Calculated properties

DFT (r2SCAN) run on Na3La2(BO3)3 in Amm2, (010) surface, ending in LaB over O finished: surface energy γ = 0.93 J m-2
DFT (r2SCAN) run on (100)-oriented zircon-type lutetium orthovanadate surface in No. 141, terminated by O over LuVO₂ finished: energy of occupied surface states above the valence band maximum = 0.39 eV, isotropic surface stress f (tensile positive) = 1.7 N/m
DFT (r2SCAN) run on (010)-oriented YZr₃N₄ surface in No. 65, terminated by Zr₂N₂ over YZrN₂ finished: work function φ = 2.17 eV
hybrid DFT (HSE06) run on ordered Hf₀.₅Zr₀.₅O₂ in No. 7, Ti atom occupying a Hf lattice site complexed with a Sr atom occupying a Hf lattice site (Ti_Hf–Sr_Hf), ordered alloy finished: M_tot (q = -2) = 0 Bohr magnetons, M_tot (q = -3) = 1 Bohr magnetons, M_tot (q = -4) = 2 Bohr magnetons
r2SCAN+rVV10 run on C₁₈H₁₈Br₂N₂ in No. 14 finished: dNN(C–H) = 1.08 angstrom, dNN(C–N) = 1.27 angstrom, shortest C–C distance = 1.38 angstrom, dNN(C–Br) = 1.90 angstrom
r2SCAN+rVV10 run on (001)-oriented Ba₂Pd₃AuSb₄ surface in No. 115, terminated by Pd over 2 Sb finished: work function φ = 4.64 eV
r2SCAN+rVV10 run on (011)-oriented KSb₂Se₄ surface in No. 2, terminated by Se over Se and K, from the bulk band edges finished: IP = 4.71 eV
DFT (r2SCAN) run on (11-2)-oriented Ba₂Ca(BO₃)₂ surface in No. 12, terminated by O over O and Ba, from the bulk band edges finished: IP = 4.86 eV
DFT (r2SCAN) run on AlSiP₃ in No. 62, self-trapped hole polaron (remark: no self-trapped carrier was found) finished: self-trapping energy = 0.00 eV
DD-RSH-CAM run on tetragonal scheelite bismuth vanadate, O vacancy (Vac_O) (remark: further charges may be stable) finished: double donor level (2+/1+) above Ev = 1.89 eV, double donor level (2+/1+) below Ec = 2.01 eV
hybrid DFT (HSE06) run on CaCdSn2Se4 in P2/m, F on Se's site, site 2n at 0.25 0.5 0.24 finished: donor level (1+/0) above Ev = 0.27 eV, donor level (1+/0) below Ec = 0.00 eV
DFT (r2SCAN) run on Sr₂FeMoO₆ (SFMO) in No. 87, (001) facet, terminated by half a layer of Sr₂O₂ over FeMoO₄ finished: outward shift δz of outer O atoms with respect to mid-slab = -0.01 angstrom, outward shift δz of outer Sr atoms with respect to mid-slab = -0.42 angstrom